DFT results

## Ba$_{2}$ZrTiO$_{6}$ (space group No. 225), (110) biaxial strain, ε = +0.8%
GGA-PBE results
average volume per atom: 14.4 Å³ per atom

## LuScTaNbO$_{8}$ (space group No. 3), (010) biaxial strain, ε = +4.5%
SevenNet-l3i5+D3(BJ) (machine-learned potential) results
average volume per atom: 12.7 Å³ per atom